Simulation summary

Calculations on ZrMoS$_4$ [No. 187] (-2.4% biaxial strain in the (0001) plane) with PBE+D3(BJ) yield a calculated band gap of 0.00 eV.

Calculations on tungsten trisulfide (WS$_3$) [No. 113] with rev-vdW-DF2 (remark: doubtful: it includes the strain energy of another functional's geometry) yield a formation energy per atom of -0.25 eV/atom.